VNbBr$_{6}$ (R$\bar{3}$) / r2SCAN+U / maximum on-site magnetic moment: 2.57 μB / volume magnetization μ$_{0M}$: 0.00 T
TcClF3 (P-4c2) / a study of an altermagnet's splitting in HSE06 (with r2SCAN's k-mesh correction) (remark: from a coarse k-mesh) / mean AM spin splitting at the HSE06 level: 0.063 eV